Calculated properties

* Ba2ZrS4 [P21/m]: r2SCAN+rVV10 formation energy -2.15 eV per atom
* LaAu9Sn2 [R-3m]: DFT (r2SCAN) formation energy -0.22 eV per atom
* Mg2ZrRh4Ga [P4/mmm]: DFT (r2SCAN) formation energy -0.80 eV per atom
* Cs4ScPu3S8 [R-3m]: r2SCAN+rVV10 formation energy -1.96 eV per atom
* Sc3ZnGa2 [P4/mmm]: DFT (r2SCAN) formation energy -0.58 eV per atom
* LaAlS3 [Pna21]: DFT (r2SCAN) formation energy -1.92 eV per atom
* Pt3Au2 [R-3m]: DFT (r2SCAN) formation energy 0.03 eV per atom
* Ca2TiRuO6 [P21/c]: DFT (r2SCAN) formation energy -2.76 eV per atom
* MnVO4 [Pc]: r2SCAN+U formation energy -2.17 eV per atom
* Ba2InSn3 [Cm]: DFT (r2SCAN) formation energy -0.67 eV per atom
* CaRuZn3 [Cmcm]: DFT (r2SCAN) formation energy -0.17 eV per atom
* HfTa4Nb5 [P4/mmm]: DFT (r2SCAN) formation energy 0.03 eV per atom